Simulation summary

According to r²SCAN+rVV10, Ni substituting for Si (site 3 of 3) in Pd4GeSi3 (Pm) (1 in 12) (remark: doubtful: the average over energy may be far from the value at the Fermi level itself, and can even change the other way) has a density of states within about 0.4 eV of the Fermi level of 0.262 states/eV per atom.